Calculated properties

rock-salt CaS [Fm-3m], +2% uniaxial strain along [001], other dimensions held by MACE-MPA-0+D3(BJ) (machine-learned potential) -> strain energy Es 3.619 meV atom⁻¹, stress along the uniaxial loading direction (positive for tension) 2.471 GPa
trigonal Al1 As1 Ga2 P2 [P3m1] by DFT-PBEsol (remark: doubtful) -> electron effective mass m* 0.37 m_e
trigonal As2 Ca1 Mg2 [P-3m1] by DFT-PBEsol -> B0 53 GPa
VZn3 [Pm-3m], at 8 GPa by PET-OMAD-S (machine-learned potential) -> B0 170 GPa